First-principles data

Formula & System & Theory & Remark & Result \\
\hline
α-cristobalite SiO2(101) with 4.9 single silanols per nm² & reaction O-HfI3* + H2O → O-HfI2(OH)* + HI (co-reactant's ligand exchange; following O-H* + HfI4 → O-HfI3* + HI; the grafted Hf is bonded to one O and one OH of the surface), 1.63 nm² cell & transition-state theory on ωB97M-V//r2SCAN+rVV10 & r2SCAN+rVV10 missed its lab check on barriers; the products lie above the transition state & common logarithm of the barrier-crossing frequency per free site, in s⁻¹, from the gas at 1 Torr and 300 °C 2.8; common logarithm of the barrier-crossing frequency per free site, in s⁻¹, from the gas at 1 Torr and 400 °C 2.8; log10 k (s⁻¹) for barrier crossing from the adsorbed state, 100 °C -0.3; log10 k (s⁻¹) for barrier crossing from the adsorbed state, 200 °C 2.6; log10 k (s⁻¹) for barrier crossing from the adsorbed state, 300 °C 4.4; log10 k (s⁻¹) for barrier crossing from the adsorbed state, 400 °C 5.7 \\
otherwise H-passivated Ge(110) surface & reaction Ge2H6(g) → Ge2H5* + H* (dissociative adsorption) at two bonded surface atoms (bare Ge and bare Ge), 1.36 nm² slab cell & transition-state theory on RPBE//r2SCAN+rVV10 & r2SCAN+rVV10 missed its lab check on barriers & common logarithm of the barrier-crossing frequency per free site, in s⁻¹, from the gas at 1 Torr and 300 °C -7.6; common logarithm of the barrier-crossing frequency per free site, in s⁻¹, from the gas at 1 Torr and 400 °C -6.2; common logarithm of the barrier-crossing frequency per free site, in s⁻¹, from the gas at 1 Torr and 500 °C -5.2 \\
Si(100)-(2×1), with one H on each dimer atom & etch step (*Ge)(*Si)(*SiH)SiF + HF(g) → (*Ge)(*SiH)SiF2 + *SiH (HF breaking the Si-Si back bond; Ge in place of one of the site's Si neighbours), 1.18 nm² cell & transition-state theory on ωB97M-V//r2SCAN+rVV10 & r2SCAN+rVV10 missed its lab check on barriers & log10 of the gas-surface reaction rate per open site in s⁻¹ at 1 Torr and 25 °C, gas phase as the initial state -19.6; log10 of the gas-surface reaction rate per open site in s⁻¹ at 1 Torr and 250 °C, gas phase as the initial state -9.9; log10 of the gas-surface reaction rate per open site in s⁻¹ at 1 Torr and 600 °C, gas phase as the initial state -4.6; log10 k (k in s⁻¹) at 25 °C, starting from the adsorbed state -15.7; log10 k (k in s⁻¹) at 250 °C, starting from the adsorbed state -3.7; log10 k (k in s⁻¹) at 600 °C, starting from the adsorbed state 2.7 \\
otherwise H-terminated Si(001)-(2×1) & reaction Ge2H6(g) → Ge2H5* + H* (dissociative adsorption) at the two atoms of one dimer (bare Ge and bare Ge), 2.36 nm² slab cell & transition-state theory on RPBE//r2SCAN+rVV10 & r2SCAN+rVV10 missed its lab check on barriers & common logarithm of the barrier-crossing frequency per free site, in s⁻¹, from the gas at 1 Torr and 400 °C -3.5; common logarithm of the barrier-crossing frequency per free site, in s⁻¹, from the gas at 1 Torr and 600 °C -2.3; common logarithm of the barrier-crossing frequency per free site, in s⁻¹, from the gas at 1 Torr and 800 °C -1.5; common logarithm of the barrier-crossing frequency per free site, in s⁻¹, from the gas at 1 Torr and 1000 °C -0.9 \\
otherwise hydrogen-terminated 4H-SiC(0001) surface with steps one bilayer high & reaction N2(g) → N2* (addition to dangling bonds; one N atom bonds to each site) at an atom of a step's edge and a top atom bonded to it (bare C and bare Si), 2.62 nm² slab cell & transition-state theory on HSE06-D3(BJ)//r2SCAN+rVV10 & r2SCAN+rVV10 missed its lab check on barriers & common logarithm of the barrier-crossing frequency per free site, in s⁻¹, from the gas at 1 Torr and 1100 °C -2.1; common logarithm of the barrier-crossing frequency per free site, in s⁻¹, from the gas at 1 Torr and 1350 °C -1.4; common logarithm of the barrier-crossing frequency per free site, in s⁻¹, from the gas at 1 Torr and 1600 °C -0.9 \\
aminated monoclinic HfO2(001), with 3.8 bridging NH2 and 3.8 bridging OH per nm² & etch step *Hf + *OH + HF(g) → *Hf-F + H2O(g) (HF turning OH into H2O), 1.06 nm² cell & transition-state theory on rev-vdW-DF2//r2SCAN+rVV10 & not checked against measurements; the products lie above the transition state; the surface is metastable, as it has a lower form & log10 of the gas-surface reaction rate per open site in s⁻¹ at 1 Torr and 600 °C, gas phase as the initial state 3.9 \\
clean β-Si$_{3}$N$_{4}$(0001) surface & etch step *Si + *NH2 + HCl(g) → *Si-Cl + NH3(g) (HCl turning NH2 into NH3; once the site has reacted with 2 HCl), periodic slab with a lateral area of 1.50 nm² & transition-state theory on RPBE//r2SCAN+rVV10 & not checked against measurements; the products lie above the transition state; the surface is metastable, as it has a lower form & log10 of the elementary-step rate per free surface site in s⁻¹ from the gas at p = 1 Torr and T = 250 °C -1.9; log10 of the elementary-step rate per free surface site in s⁻¹ from the gas at p = 1 Torr and T = 600 °C 0.1 \\